Simulation summary

Formula; Case; Theory; Remark; Thermodynamic energy threshold E_thr at 0 K [eV]
gas-phase dissociative ionization e⁻ + BEt2 → BEt⁺ (rearranged) + C2H5 + 2 e⁻; -; ωB97M-V//ωB97X-D3(BJ); not checked against measurements; 11.51
the gas-phase dissociative ionization e⁻ + SiCl2(NMe2)2 → SiCl2(NMe2) + NMe2⁺ + 2 e⁻; -; B2GP-PLYP-D3(BJ)//ωB97X-D3(BJ); "not checked against measurements; a ground state's spin is unsure; the ion is taken intact, though it has a lower isomer"; 12.98
gas-phase dissociative electron attachment e⁻ + aniline → Ph⁻ + NH2; -; ωB97M-V//ωB97X-D3(BJ); not checked against measurements; 3.36
gas-phase electron-impact dissociative ionization RuH4 + e⁻ → H⁺ + RuH3 + 2e⁻; -; ωB97M-V//ωB97X-D3(BJ); not checked against measurements; 16.31
the gas-phase dissociative electron attachment e⁻ + Ta(NtBu)Br2 → TaBr2⁻ + NtBu; -; r2SCAN-D4//ωB97X-D3(BJ); "not checked against measurements; a ground state's spin is unsure"; 4.73
gas-phase dissociative ionization e⁻ + MgCp(SH) → Mg(SH)⁺ + Cp + 2 e⁻; -; B2GP-PLYP-D3(BJ)//ωB97X-D3(BJ); not checked against measurements; 10.86
the gas-phase dissociative electron attachment e⁻ + Ge(CF3) → Ge⁻ + CF3; -; B2GP-PLYP-D3(BJ)//ωB97X-D3(BJ); not checked against measurements; 1.38
gas-phase dissociative ionization e⁻ + Rh(Me-amd)(CO) → Rh(Me-amd) + CO⁺ + 2 e⁻; Me-amd: N,N'-dimethylacetamidinato; ωB97M-V//ωB97X-D3(BJ); "not checked against measurements; a ground state's spin is unsure"; 16.37
gas-phase electron-impact dissociative ionization FeBr(CO)2 + e⁻ → Br⁺ + Fe(CO)2 + 2e⁻; -; B2GP-PLYP-D3(BJ)//ωB97X-D3(BJ); "not checked against measurements; the double hybrid and the other functionals disagree; a ground state's spin is unsure; spin-contaminated"; 14.63
the gas-phase ion-pair formation e⁻ + B(NH2)3 → B(NH2)2⁺ + NH2⁻ + e⁻; -; B2GP-PLYP-D3(BJ)//ωB97X-D3(BJ); not checked against measurements; 10.42
gas-phase dissociative ionization e⁻ + GeMe2(NH2)2 → GeMe(NH2)2⁺ + CH3 + 2 e⁻; -; CCSD(T)//ωB97X-D3(BJ); not checked against measurements; 9.25
gas-phase dissociative ionization e⁻ + NHSiMe3 → SiMe3⁺ + NH + 2 e⁻; parent molecule: trimethylsilylaminyl radical; ωB97M-V//ωB97X-D3(BJ); not checked against measurements; 10.06
the gas-phase dissociative electron attachment e⁻ + Ir(hfac)(C2H4)2 → Ir(C2H4)2⁻ + hfac; hfac: hexafluoroacetylacetonato; PBE0-D3(BJ)//ωB97X-D3(BJ); not checked against measurements; 3.26
gas-phase ion-pair formation e⁻ + AlH(OtBu) → AlH⁻ + OtBu⁺ (rearranged) + e⁻; -; ωB97M-V//ωB97X-D3(BJ); not checked against measurements; 9.11
gas-phase ion-pair formation e⁻ + SiMe3(SMe) → SiMe3⁺ + SMe⁻ + e⁻; -; B2GP-PLYP-D3(BJ)//ωB97X-D3(BJ); not checked against measurements; 8.25
gas-phase dissociative electron attachment e⁻ + EtCHO → CH2CH2CHO + H⁻; parent molecule: propanal; CCSD(T)//ωB97X-D3(BJ); not checked against measurements; 3.59
gas-phase dissociative electron attachment e⁻ + Zn(CH2Ph)Cl → ZnCl⁻ + CH2Ph; -; B2GP-PLYP-D3(BJ)//ωB97X-D3(BJ); "not checked against measurements; spin-contaminated"; 0.65
gas-phase dissociative electron attachment e⁻ + TMDSO → (CH3)2SiHOSiH(CH2)CH3⁻ + H; parent molecule: 1,1,3,3-tetramethyldisiloxane; B2GP-PLYP-D3(BJ)//ωB97X-D3(BJ); not checked against measurements; 2.97
the gas-phase dissociative electron attachment e⁻ + Si(nPr)F3 → Si(nPr)F2⁻ + F; -; ωB97M-V//ωB97X-D3(BJ); not checked against measurements; 5.31
the gas-phase dissociative ionization e⁻ + CO(OH)2 → HOCO⁺ + OH + 2 e⁻; parent molecule: carbonic acid; ωB97M-V//ωB97X-D3(BJ); -; 12.78
reaction CoI(g) + e⁻ → Co⁺(g) + I⁻(g) + e⁻; -; PBE0-D3(BJ)//ωB97X-D3(BJ); not checked against measurements; 7.44
gas-phase dissociative electron attachment e⁻ + SiCl2(OEt) → SiCl2 + OEt⁻; -; PBE0-D3(BJ)//ωB97X-D3(BJ); not checked against measurements; 1.53
gas-phase electron-impact dissociative ionization Au(CO) + e⁻ → Au⁺ + CO + 2e⁻; -; ωB97M-V//ωB97X-D3(BJ); "not checked against measurements; unsure, as CCSD(T) disagrees"; 9.35
gas-phase electron-impact dissociative ionization CF3CH2I + e⁻ → H⁺ + CF3CHI + 2e⁻; parent molecule: 1,1,1-trifluoro-2-iodoethane; ωB97M-V//ωB97X-D3(BJ); -; 17.72
dissociative attachment of an electron to an isolated V(OH) molecule yielding OH⁻ and atomic V; -; CCSD(T)//ωB97X-D3(BJ); "not checked against measurements; a ground state's spin is unsure"; 2.58
dissociative electron capture by gaseous TaOBr to give TaO + Br⁻; -; B2GP-PLYP-D3(BJ)//ωB97X-D3(BJ); "not checked against measurements; a ground state's spin is unsure"; 0.48
Cl⁻ + MoO2H⁺ (rearranged) ion-pair channel of gas-phase MoO2HCl under electron impact; -; r2SCAN-D4//ωB97X-D3(BJ); not checked against measurements; 9.34
EI fragmentation TiCl4(CO) + e⁻ → [CO]⁺ + TiCl4 + 2e⁻ (gas phase); -; B2GP-PLYP-D3(BJ)//ωB97X-D3(BJ); not checked against measurements; 14.05
the gas-phase ion-pair formation e⁻ + c-C4F7 → C4F6⁺ (SMILES FC1(F)[C]C(F)(F)C1(F)F) (rearranged) + F⁻ + e⁻; parent molecule: heptafluorocyclobutyl radical; r2SCAN-D4//ωB97X-D3(BJ); not checked against measurements; 8.57
ion-pair production in the gas phase (e + ReO2 → ReO⁺ + O⁻ + e); -; r2SCAN-D4//ωB97X-D3(BJ); "not checked against measurements; a ground state's spin is unsure"; 14.02
Cl-atom loss on electron ionization of gaseous GeCl3I (products: GeCl2I⁺ + Cl + 2 e⁻); -; r2SCAN-D4//ωB97X-D3(BJ); not checked against measurements; 11.80
gas-phase electron-impact dissociative ionization ZrOF + e⁻ → O⁺ + ZrF + 2e⁻; -; CCSD(T)//ωB97X-D3(BJ); "not checked against measurements; a ground state's spin is unsure"; 21.16